{"formula": "Pt2CuGa", "sg": "P4/mmm", "xc": "PET-OMat-S (machine-learned potential)", "V/N [Å³ per atom]": 14.4}
{"formula": "Mg2ZrTiO6", "sg": "R3", "xc": "SG4", "V/N [Å³ per atom]": 10.8}
{"formula": "Zr2O2TeS", "sg": "Cm", "xc": "r2SCAN+D3(BJ)", "V/N [Å³ per atom]": 18.2}
{"formula": "thulium(III) hydride (TmH3)", "sg": "P6_3/mmc", "xc": "GGA-PBEsol", "V/N [Å³ per atom]": 8.8}
{"formula": "PdAuAg4", "sg": "C2/m", "xc": "GGA-PBEsol", "V/N [Å³ per atom]": 16.3}
{"formula": "TiAuZnGa", "sg": "P-1", "xc": "r2SCAN+D3(BJ)-ATM", "V/N [Å³ per atom]": 15.5}
{"formula": "Li2TlI3", "sg": "P-4m2", "xc": "r2SCAN meta-GGA", "V/N [Å³ per atom]": 34.7}
{"formula": "Cu3AgHg2Sn2S4Se4", "sg": "P1", "xc": "PET-OMAD-S (machine-learned potential)", "V/N [Å³ per atom]": 23.0}
{"formula": "CdHg2ZnS4", "sg": "C2", "xc": "GGA-PBEsol", "V/N [Å³ per atom]": 23.6}
{"formula": "Cs2HOCl", "sg": "P2_1/m", "xc": "GGA-PBEsol", "V/N [Å³ per atom]": 27.4}
{"formula": "Y6In3O2", "sg": "I4/mmm", "xc": "r2SCAN+rVV10", "V/N [Å³ per atom]": 24.3}
{"formula": "Mn2FeAl3", "sg": "P4/mmm", "xc": "GGA-PBEsol", "V/N [Å³ per atom]": 12.1}
{"formula": "La2Lu2Te2SeS", "sg": "P2/m", "xc": "GGA-PBEsol", "V/N [Å³ per atom]": 26.4}
{"formula": "Hf3Ru3Ge2Si", "sg": "P-62m", "xc": "MACE-MPA-0 (machine-learned potential)", "V/N [Å³ per atom]": 16.1}
{"formula": "scheelite-type caesium pertechnetate", "xc": "HSE06 hybrid DFT", "V/N [Å³ per atom]": 22.0}
{"formula": "BaCa3Au2O4Cl2", "sg": "Pm", "xc": "r2SCAN meta-GGA", "V/N [Å³ per atom]": 20.5}
{"formula": "Sn2Te5", "sg": "C2/m", "xc": "r2SCAN meta-GGA", "V/N [Å³ per atom]": 36.8}
{"formula": "BaMgO2", "sg": "Pnma", "xc": "GGA-PBEsol", "V/N [Å³ per atom]": 15.4}
{"formula": "Sr3Mg2Zn7", "sg": "C2/m", "xc": "PET-OMAD-S (machine-learned potential)", "V/N [Å³ per atom]": 21.1}
{"formula": "Zr6MnPb2", "sg": "P-62m", "xc": "r2SCAN meta-GGA", "V/N [Å³ per atom]": 22.1}
{"formula": "W2CoRh", "sg": "P1", "xc": "r2SCAN meta-GGA", "V/N [Å³ per atom]": 13.8}
{"formula": "CaCu2AsSb", "sg": "P3m1", "xc": "MACE-MPA-0 (machine-learned potential)", "V/N [Å³ per atom]": 21.7}
{"formula": "Ba2Sr2O3", "sg": "Cmm2", "xc": "MACE-MPA-0 (machine-learned potential)", "V/N [Å³ per atom]": 30.1}
{"formula": "In2Al3P4As", "sg": "Imm2", "xc": "GGA-PBEsol", "V/N [Å³ per atom]": 22.7}